Calculations on magnesium telluride (F$\bar{4}$3m) (face: (1 1 0), atoms: as cut) with a search for surface states (r²SCAN) yield a calculated part of the gap that surface states fill of 0.63 eV, a calculated reach of filled surface states into the gap of 0.12 eV and a calculated reach of empty surface states into the gap of 0.52 eV.
Calculations on Al$_{4}$SiC$_{4}$ (P6$_{3}$mc) with a search for surface states (r²SCAN) (remark: may differ on a face or cut of like energy; a learned potential puts a cut that couldn't be used 0.64 J/m² lower) yield a calculated part of the gap that surface states fill of 1.47 eV.
With a search for surface states (r²SCAN), we obtain for scheelite-type zirconium orthogermanate (face: (0 0 1), atoms: as cut) a calculated part of the gap that surface states fill of 0.43 eV, a calculated reach of filled surface states into the gap of 0.33 eV and a calculated reach of empty surface states into the gap of 0.10 eV.
With a search for surface states (r²SCAN), we obtain for tetraboron carbide (Cm) (remark: may differ on a face or cut of like energy) a calculated part of the gap that surface states fill of 3.22 eV.
Calculations on Cu$_{2}$MgSiS$_{4}$ (Pmn2$_{1}$) (face: (0 1 0), atoms: as cut) with a search for surface states (r²SCAN+rVV10) yield a calculated part of the gap that surface states fill of 0.23 eV, a calculated reach of filled surface states into the gap of 0.00 eV and a calculated reach of empty surface states into the gap of 0.23 eV.
Calculations on CaGa$_{2}$Sb$_{2}$O$_{7}$ (R32) (face: (0 0 1)) with a search for surface states (r²SCAN) (remark: may differ on a face or cut of like energy) yield a calculated part of the gap that surface states fill of 0.62 eV, a calculated reach of filled surface states into the gap of 0.62 eV and a calculated reach of empty surface states into the gap of 0.00 eV.
With a search for surface states (r²SCAN+rVV10), we obtain for aluminium antimonide (F$\bar{4}$3m) (face: (1 1 0), atoms: as cut) a calculated part of the gap that surface states fill of 0.82 eV, a calculated reach of filled surface states into the gap of 0.10 eV and a calculated reach of empty surface states into the gap of 0.72 eV.
Calculations on Ag$_{2}$HgGeSe$_{2}$S$_{2}$ (Pc) with a search for surface states (r²SCAN) yield a calculated part of the gap that surface states fill of 0.12 eV, a calculated reach of filled surface states into the gap of 0.12 eV and a calculated reach of empty surface states into the gap of 0.00 eV.
With a search for surface states (r²SCAN+rVV10), we obtain for Cu2ZnSnTeSe3 (P1) (face: (2 0 3)) (remark: may differ on a face or cut of like energy; a narrow gap among heavy atoms, without spin-orbit coupling) a calculated part of the gap that surface states fill of 0.12 eV.
With a search for surface states (r²SCAN+rVV10), we obtain for In$_{2}$GeTe$_{4}$ (I$\bar{4}$) (remark: the crystal distorts in a learned potential) a calculated part of the gap that surface states fill of 0.75 eV.
Calculations on ThRu2P2 (Pnma) with a search for surface states (r²SCAN) (remark: may differ on a face or cut of like energy) yield a calculated part of the gap that surface states fill of 0.28 eV.
Calculations on InAlP2 (P-4m2) (face: (1 1 2)) with a search for surface states (r²SCAN) yield a calculated part of the gap that surface states fill of 0.35 eV, a calculated reach of filled surface states into the gap of 0.00 eV and a calculated reach of empty surface states into the gap of 0.35 eV.
Calculations on MgSn(BO$_{3}$)$_{2}$ (R$\bar{3}$) (face: (1 0 4), atoms: as cut) with a search for surface states (r²SCAN) yield a calculated part of the gap that surface states fill of 2.97 eV, a calculated reach of filled surface states into the gap of 1.29 eV and a calculated reach of empty surface states into the gap of 1.68 eV.
With a search for surface states (r²SCAN+rVV10), we obtain for CdZn$_{2}$Te$_{3}$ (cadmium zinc telluride) (Cc) (face: (0 1 0), atoms: as cut) a calculated part of the gap that surface states fill of 0.29 eV, a calculated reach of filled surface states into the gap of 0.00 eV and a calculated reach of empty surface states into the gap of 0.29 eV.
Calculations on SrDyCuSe3 (Pnma) (face: (0 0 1)) with a search for surface states (r²SCAN) (remark: 4f levels left out) yield a calculated part of the gap that surface states fill of 0.23 eV, a calculated reach of filled surface states into the gap of 0.17 eV and a calculated reach of empty surface states into the gap of 0.06 eV.
Calculations on perovskite NdLuO$_{3}$ (face: (1 2 1)) with a search for surface states (r²SCAN) (remark: 4f levels left out) yield a calculated part of the gap that surface states fill of 1.02 eV, a calculated reach of filled surface states into the gap of 0.18 eV and a calculated reach of empty surface states into the gap of 0.84 eV.